First-principles data

r²SCAN+rVV10 gives TeO₃ (space group C2/m, monoclinic) (at T = 600 K) a median heat-carrier speed in the most thermally conductive direction of 3.7 km s⁻¹ and a median phonon lifetime (heat-carrying modes, κ_max direction) of 15 ps. r²SCAN+rVV10 predicts that 4H-PbI2 (space group P63mc) (at 300 K) has a median phonon group velocity (heat-carrying modes, minimum-κ direction) of 0.76 km s⁻¹ and a median relaxation time of heat-carrying phonons along the lowest-κ direction of 15 ps. r²SCAN+rVV10 gives beta-ZrNI (at T = 300 K) a median heat-carrier speed in the most thermally conductive direction of 2.2 km s⁻¹ and a median phonon lifetime (heat-carrying modes, κ_max direction) of 21 ps. r²SCAN+rVV10 gives ScCoCsSe₃ (space group Cmcm, orthorhombic) (at T = 300 K) a median phonon group velocity (heat-carrying modes, minimum-κ direction) of 1.4 km s⁻¹ and a median relaxation time of heat-carrying phonons along the lowest-κ direction of 13 ps. r²SCAN+rVV10 predicts that PtNiS₄ (space group P2/m, monoclinic) (at T = 600 K) has a median heat-carrier speed in the most thermally conductive direction of 2.9 km s⁻¹ and a median phonon lifetime (heat-carrying modes, κ_max direction) of 20 ps. r²SCAN+rVV10 gives SnCaI₄ (space group C2/m, monoclinic) (at T = 300 K) a median phonon group velocity (heat-carrying modes, minimum-κ direction) of 0.74 km s⁻¹ and a median relaxation time of heat-carrying phonons along the lowest-κ direction of 15 ps. r2SCAN gives Hf₃Rb₂OF₁₂ (space group R3̄m, rhombohedral) (at T = 300 K) a median heat-carrier speed in the most thermally conductive direction of 1.3 km s⁻¹ and a median phonon lifetime (heat-carrying modes, κ_max direction) of 5.1 ps. r²SCAN+U predicts that PdMnTeO₆ (space group P3̄1c, trigonal) (at T = 600 K) has a median phonon group velocity (heat-carrying modes, minimum-κ direction) of 2.0 km s⁻¹ and a median relaxation time of heat-carrying phonons along the lowest-κ direction of 6.9 ps. r2SCAN gives Sm₂O₂Te (space group I4/mmm, tetragonal) (at T = 600 K) a median heat-carrier speed in the most thermally conductive direction of 1.9 km s⁻¹ and a median phonon lifetime (heat-carrying modes, κ_max direction) of 1.8 ps. r²SCAN+rVV10 gives 2H-LaBr₂ (space group P6₃/mmc, hexagonal) (at T = 300 K) a median phonon group velocity (heat-carrying modes, minimum-κ direction) of 0.82 km s⁻¹ and a median relaxation time of heat-carrying phonons along the lowest-κ direction of 30 ps. r²SCAN+rVV10 gives SnGeTe3 (space group P-31m) (at 300 K) a median phonon group velocity (heat-carrying modes, minimum-κ direction) of 0.82 km s⁻¹ and a median relaxation time of heat-carrying phonons along the lowest-κ direction of 27 ps. r²SCAN+rVV10 predicts that NbS2Br2 (space group C2/m) (at 600 K) has a median heat-carrier speed in the most thermally conductive direction of 2.3 km s⁻¹ and a median phonon lifetime (heat-carrying modes, κ_max direction) of 8.0 ps. r2SCAN predicts that ordered Sc₂Se₀.₅S₂.₅ (space group C2/m, monoclinic) (at T = 600 K) has a median phonon group velocity (heat-carrying modes, minimum-κ direction) of 1.7 km s⁻¹ and a median relaxation time of heat-carrying phonons along the lowest-κ direction of 8.5 ps. r2SCAN gives Zn₂CuF₈ (space group C2/m, monoclinic) (at T = 300 K) a median phonon group velocity (heat-carrying modes, minimum-κ direction) of 1.5 km s⁻¹ and a median relaxation time of heat-carrying phonons along the lowest-κ direction of 3.0 ps. r2SCAN gives PdLaKO₃ (space group C2/m, monoclinic) (at T = 300 K) a median phonon group velocity (heat-carrying modes, minimum-κ direction) of 1.6 km s⁻¹ and a median relaxation time of heat-carrying phonons along the lowest-κ direction of 12 ps. r²SCAN+rVV10 predicts that NdBr₃ (space group Cmcm, orthorhombic) (at T = 600 K) has a median heat-carrier speed in the most thermally conductive direction of 1.6 km s⁻¹ and a median phonon lifetime (heat-carrying modes, κ_max direction) of 3.8 ps. r²SCAN+rVV10 gives PaYS₄ (space group C2/m, monoclinic) (at T = 300 K) a median phonon group velocity (heat-carrying modes, minimum-κ direction) of 1.4 km s⁻¹ and a median relaxation time of heat-carrying phonons along the lowest-κ direction of 37 ps. r2SCAN predicts that AgMgC₂O₆ (space group P1̄, triclinic) (at T = 300 K) has a median heat-carrier speed in the most thermally conductive direction of 2.3 km s⁻¹ and a median phonon lifetime (heat-carrying modes, κ_max direction) of 6.3 ps. r2SCAN predicts that V₂SrO₆ (space group Pnma, orthorhombic) (at T = 600 K) has a median phonon group velocity (heat-carrying modes, minimum-κ direction) of 1.9 km s⁻¹ and a median relaxation time of heat-carrying phonons along the lowest-κ direction of 2.6 ps. r²SCAN+rVV10 gives KAs₄O₆I (space group P6/mmm, hexagonal) (at T = 300 K) a median phonon group velocity (heat-carrying modes, minimum-κ direction) of 1.8 km s⁻¹ and a median relaxation time of heat-carrying phonons along the lowest-κ direction of 10 ps. r²SCAN+rVV10 gives La₂Br₅ (space group P2₁/m, monoclinic) (at T = 300 K) a median heat-carrier speed in the most thermally conductive direction of 1.3 km s⁻¹ and a median phonon lifetime (heat-carrying modes, κ_max direction) of 9.9 ps. r2SCAN predicts that Sr2InGaO5 (space group Cmc21) (at 300 K) has a median heat-carrier speed in the most thermally conductive direction of 2.1 km s⁻¹ and a median phonon lifetime (heat-carrying modes, κ_max direction) of 5.1 ps. r2SCAN gives PdPt4S8 (space group R-3m) (at 300 K) a median phonon group velocity (heat-carrying modes, minimum-κ direction) of 1.5 km s⁻¹ and a median relaxation time of heat-carrying phonons along the lowest-κ direction of 11 ps. r2SCAN gives tetragonal spinel Cu₂GeO₄ (at T = 300 K) a median phonon group velocity (heat-carrying modes, minimum-κ direction) of 1.8 km s⁻¹ and a median relaxation time of heat-carrying phonons along the lowest-κ direction of 24 ps. r2SCAN predicts that SrB₂O₄ (space group P2₁/c, monoclinic) (at T = 300 K) has a median heat-carrier speed in the most thermally conductive direction of 2.8 km s⁻¹ and a median phonon lifetime (heat-carrying modes, κ_max direction) of 12 ps. r2SCAN gives Bi₂TmO₄I (space group P4/mmm, tetragonal) (at T = 600 K) a median heat-carrier speed in the most thermally conductive direction of 1.7 km s⁻¹ and a median phonon lifetime (heat-carrying modes, κ_max direction) of 3.7 ps. r2SCAN predicts that Nb₂PdO₆ (space group C2/c, monoclinic) (at T = 300 K) has a median phonon group velocity (heat-carrying modes, minimum-κ direction) of 2.1 km s⁻¹ and a median relaxation time of heat-carrying phonons along the lowest-κ direction of 13 ps. r2SCAN gives GaInSr₂S₅ (space group Cmc2₁, orthorhombic) (at T = 300 K) a median heat-carrier speed in the most thermally conductive direction of 1.6 km s⁻¹ and a median phonon lifetime (heat-carrying modes, κ_max direction) of 2.7 ps. r²SCAN+rVV10 gives GaInS₃ (space group Cmc2₁, orthorhombic) (at T = 300 K) a median heat-carrier speed in the most thermally conductive direction of 2.0 km s⁻¹ and a median phonon lifetime (heat-carrying modes, κ_max direction) of 28 ps. r2SCAN predicts that Cu₂K₃O₄ (space group Cmcm, orthorhombic) (at T = 300 K) has a median heat-carrier speed in the most thermally conductive direction of 2.1 km s⁻¹ and a median phonon lifetime (heat-carrying modes, κ_max direction) of 2.0 ps. r²SCAN+rVV10 predicts that PdO₂ (space group R3̄m, rhombohedral) (at T = 600 K) has a median heat-carrier speed in the most thermally conductive direction of 4.1 km s⁻¹ and a median phonon lifetime (heat-carrying modes, κ_max direction) of 15 ps. r²SCAN+U+rVV10 predicts that CdI2-type VI2 (space group P-3m1) (at 600 K) has a median heat-carrier speed in the most thermally conductive direction of 1.5 km s⁻¹ and a median phonon lifetime (heat-carrying modes, κ_max direction) of 9.9 ps.